{"compound": "an O vacancy with added NH near the interface of SiO2 on Si0.75Ge0.25(001) strained to Si", "system": "0.3 Å into the Si0.75Ge0.25 from interface 1", "method": "DFT-HSE06", "remark": "one site in one model; not checked against measurements", "ΔE of passivation with N₂ and H₂ molecular references at E_F = E_midgap(Si₀.₇₅Ge₀.₂₅), negative = exothermic [eV]": -2.58, "passivation reaction energy (negative if exothermic) from NH3, releasing H2 (Fermi level at mid-gap of Si0.75Ge0.25) [eV]": -1.47}